DFT results

At the HSE level, Y₃NTe₃ (P2₁/c) shows an electronic permittivity of 7.89, a refractive index of 2.81, a birefringence of 0.139, a reflectance below the gap of 0.226 and an electronic polarisability of 32.7 Å³ per formula unit.